{"formula": "rhombohedral BiBaO3", "sg": "R-3, No. 148", "case": "Lu(Ba) center, sublattice concentration 1/6", "xc": "DFT (PBEsol)", "density of states within about 0.4 eV of the Fermi level [states/eV per atom]": 0.117}
{"formula": "Al2BiTiO6", "sg": "R3, No. 146", "xc": "BEEF-vdW", "density of states within about 0.4 eV of the Fermi level [states/eV per atom]": 0.379, "spin polarisation near the Fermi level [%]": 99.23, "largest spin moment on one atom [μB]": 0.872}
{"formula": "CuNiSc", "sg": "I4mm, No. 107", "case": "Mn(Cu) center, sublattice concentration 1/9", "xc": "r²SCAN+rVV10", "density of states within about 0.4 eV of the Fermi level [states/eV per atom]": 0.653, "spin polarisation near the Fermi level [%]": -8.19, "net spin moment of the cell [μB]": 5.04, "largest spin moment on one atom [μB]": 3.924}
{"formula": "beta-Ti3Au", "sg": "Pm-3n", "xc": "GAM", "density of states within about 0.4 eV of the Fermi level [states/eV per atom]": 1.199}
{"formula": "Ti4Si2CdSb5", "sg": "C2, No. 5", "case": "near configuration", "xc": "HSE06 hybrid DFT", "density of states within about 0.4 eV of the Fermi level [states/eV per atom]": 0.420}
{"formula": "Cr3Ge", "sg": "Pm-3n", "case": "Si substituting for Ge, 1 in 8", "xc": "HSE06 hybrid DFT", "density of states within about 0.4 eV of the Fermi level [states/eV per atom]": 0.528}
{"formula": "CoRh5La8", "sg": "I-4, No. 82", "xc": "r²SCAN+SOC", "density of states within about 0.4 eV of the Fermi level [states/eV per atom]": 0.576}
{"formula": "TiNb3C3", "sg": "R3m", "case": "neutral N interstitial, 28-atom cell", "xc": "rev-vdW-DF2", "density of states within about 0.4 eV of the Fermi level [states/eV per atom]": 0.348}
{"formula": "Ti3AlC2", "sg": "P63/mmc", "case": "Pb substituting for Ti (6-fold site), 1 in 24", "xc": "HSE06 hybrid DFT", "density of states within about 0.4 eV of the Fermi level [states/eV per atom]": 0.219}
{"formula": "Au8CdCu5Zn2", "sg": "Cm", "case": "far pair", "xc": "DFT (PBEsol)", "density of states within about 0.4 eV of the Fermi level [states/eV per atom]": 0.288}
{"formula": "MoNbS2Se2", "sg": "Pmm2, No. 25", "case": "H(i)^0 center, supercell of 24 atoms", "xc": "HSE06+D3(BJ)", "density of states within about 0.4 eV of the Fermi level [states/eV per atom]": 0.252}
{"formula": "Al2Mo3Ti3", "sg": "R32, No. 155", "case": "Pb(Mo) center, sublattice concentration 1/12", "xc": "vdW-DF3-opt2", "density of states within about 0.4 eV of the Fermi level [states/eV per atom]": 1.001}
{"formula": "Y6PSe3S2", "sg": "C2/m", "case": "neutral N interstitial, 36-atom cell", "xc": "DFT (PBEsol)", "density of states within about 0.4 eV of the Fermi level [states/eV per atom]": 0.324}
{"formula": "GaCr3V4", "sg": "P4/mmm, No. 123", "case": "Vac(Cr)^0 center (site 1 of 3), supercell of 32 atoms", "xc": "r2SCAN meta-GGA", "density of states within about 0.4 eV of the Fermi level [states/eV per atom]": 0.818}
{"formula": "NbSe2", "sg": "P63/mmc, No. 194", "case": "Pt(Nb) center (site 2 of 2), sublattice concentration 1/16", "xc": "GFN1-xTB (tight binding)", "remark": "doubtful: it relaxed to a cell whose proportions differ from the given one's by over 8%", "density of states within about 0.4 eV of the Fermi level [states/eV per atom]": 0.911}
{"formula": "Y2Ge2Bi", "sg": "P4/mbm, No. 127", "xc": "r2SCAN meta-GGA", "density of states within about 0.4 eV of the Fermi level [states/eV per atom]": 0.493}
{"formula": "Al3Ni2PtCo6", "sg": "C2/m, No. 12", "case": "V(Co)^0 center (next to 4 Al, 4 Co, 3 Ni and 1 Pt), supercell of 24 atoms", "xc": "DFT (PBEsol)", "density of states within about 0.4 eV of the Fermi level [states/eV per atom]": 1.089, "spin polarisation near the Fermi level [%]": -52.42, "net spin moment of the cell [μB]": 15.38, "largest spin moment on one atom [μB]": 1.358}
{"formula": "In3PSb2", "sg": "P-3m1, No. 164", "xc": "r2SCAN meta-GGA", "density of states within about 0.4 eV of the Fermi level [states/eV per atom]": 0.458}
{"formula": "IrCr3Hf2", "sg": "P63/mmc, No. 194", "case": "V(Hf)^0 center, supercell of 36 atoms", "xc": "HISS", "density of states within about 0.4 eV of the Fermi level [states/eV per atom]": 0.553}
{"formula": "Al2Nb7HfC6", "sg": "P3m1, No. 156", "case": "Hg(Al) center (next to 6 Al and 6 Nb), 12.5% Hg-doped", "xc": "OFR2", "density of states within about 0.4 eV of the Fermi level [states/eV per atom]": 0.237}
{"formula": "Ni2FeGeO6", "sg": "R3, No. 146", "case": "Ge(i)^0 center, supercell of 40 atoms", "xc": "MS1", "density of states within about 0.4 eV of the Fermi level [states/eV per atom]": 0.109, "spin polarisation near the Fermi level [%]": -47.81, "net spin moment of the cell [μB]": 36, "largest spin moment on one atom [μB]": 4.127}
{"formula": "TiB", "sg": "Pnma, No. 62", "xc": "r²SCAN+SOC", "density of states within about 0.4 eV of the Fermi level [states/eV per atom]": 0.492}
{"formula": "Al10NiMo", "sg": "R-3, No. 148", "case": "Fe(Ni) center, sublattice concentration 1/4", "xc": "r2SCAN meta-GGA", "density of states within about 0.4 eV of the Fermi level [states/eV per atom]": 0.462}
{"formula": "CaMgCu", "sg": "Pbcm", "case": "neutral Ar interstitial, 24-atom cell", "xc": "r²SCAN+D3(BJ)-ATM", "density of states within about 0.4 eV of the Fermi level [states/eV per atom]": 0.470}
{"formula": "AlNiHf", "sg": "P-62m, No. 189", "case": "Au(Ni) center (6-fold site), sublattice concentration 1/9", "xc": "MGGAC", "density of states within about 0.4 eV of the Fermi level [states/eV per atom]": 0.386}
{"formula": "NbZn2Ga", "sg": "P4/mmm", "xc": "HISS", "density of states within about 0.4 eV of the Fermi level [states/eV per atom]": 0.167}
{"formula": "TaCa3O6", "sg": "R-3, No. 148", "case": "Ca(Ta)^0 center (site 2 of 2), supercell of 40 atoms", "xc": "HSE06 hybrid DFT", "density of states within about 0.4 eV of the Fermi level [states/eV per atom]": 0.756}
{"formula": "MoVS3Se", "sg": "P3m1", "case": "neutral Mo vacancy (next to 3 S and 3 Se), 36-atom cell", "xc": "rVV10", "density of states within about 0.4 eV of the Fermi level [states/eV per atom]": 0.436, "spin polarisation near the Fermi level [%]": -18.06, "net spin moment of the cell [μB]": 5.371, "largest spin moment on one atom [μB]": 0.818}
{"formula": "Pt2ScSi2", "sg": "P4/nmm, No. 129", "case": "Ta(Sc) center, sublattice concentration 1/8", "xc": "WC", "density of states within about 0.4 eV of the Fermi level [states/eV per atom]": 0.389}
{"formula": "Ni2Ta3", "sg": "I4/mmm, No. 139", "case": "Ta(Ni)^0 center, supercell of 25 atoms", "xc": "HSE06 hybrid DFT", "density of states within about 0.4 eV of the Fermi level [states/eV per atom]": 0.631}
{"formula": "ZnCu6O8", "sg": "Fm-3m, No. 225", "xc": "DFT-LDA", "density of states within about 0.4 eV of the Fermi level [states/eV per atom]": 0.474}
{"formula": "Al3Pt2", "sg": "P-3m1, No. 164", "case": "V(Pt)^0 center, supercell of 45 atoms", "xc": "r2SCAN meta-GGA", "density of states within about 0.4 eV of the Fermi level [states/eV per atom]": 0.197}